{"compound": "CsKAu2", "space_group": "Pmmn", "method": "r2SCAN+rVV10", "elastic shear modulus [GPa]": 8, "E [GPa]": 22}
{"compound": "trigonal PdPt₃Sn₄", "space_group": "P3̄m1", "method": "DFT-r2SCAN", "enthalpy of formation [eV atom⁻¹]": -0.58}
{"compound": "monoclinic BeIn₂SiS₄", "space_group": "P2/c", "method": "DFT-r2SCAN", "density ρ [g/cm^3]": 3.44, "decomposition energy (negative if stable) [meV/atom]": 130, "cohesive energy per atom [eV atom⁻¹]": 3.81}
{"compound": "SrV10O15", "space_group": "Cmce", "system": "(001) surface", "method": "r2SCAN+U", "energy of adsorption Ead of H bound to an anion [eV]": -0.43}